First-principles data

Ir2Pd (space group I4/mmm), -3% uniaxial strain along [001]
functional: RPBE
density of states within about 0.2 eV of the Fermi level: 1.254 states/eV per atom

HgZn₇Se₄S₄ (space group Pm, No. 6)
functional: PBEsol
hole mass (harmonic mean over directions): 0.331 m_e

SnCd₃Se₃Te (space group Pmmm, No. 47)
functional: LDA
volume: 23.8 Å³ per atom

ordered Cd₀.₅Zn₀.₅O (space group P-6m2, No. 187), using the MgZnO₂ cell parameters
functional: PBEsol
density of states within about 0.2 eV of the Fermi level: 0.028 states/eV per atom